First-principles data

hybrid DFT (HSE06) run on zinc-blende SiGe in F-43m, vacancy of Si, an ordered alloy, charge -2, spin 1, about C3v symmetry, nucleus: Si with 4 Ge at 2.40 to 2.41 Å, 2.41 Å from the atom with the most spin, mean of 3 alike (remark: the ground state is unsure; rough, as it's sensitive to the k-mesh; the isotropic part lacks core polarization) finished: Si-29 contact hyperfine constant = -2.90 MHz, axial spin-dipolar term b of the ²⁹Si A-tensor (A∥ = a_iso + 2b) = -1.08 MHz
DFT (r2SCAN) run on InGaZnO₄ with an amorphous structure, O atom (bonded to 1 In, 1 Ga and 1 Zn; 3.12 Å from the defect) at an O vacancy (charge 0; the missing O was bonded to 1 In and 3 Zn; nearest metals In at 1.6 Å, Zn at 1.8 Å, Zn at 2.2 Å, Zn at 2.6 Å and In at 3.2 Å) (remark: not checked against measurements; a learned potential made the glass; with the core hole its sign may differ) finished: initial-state contribution to the O 1s binding energy shift from the average over O atoms in the defect-free film = -0.36 eV, initial-state ΔBE(O 1s) vs. the same atom without the defect = 0.07 eV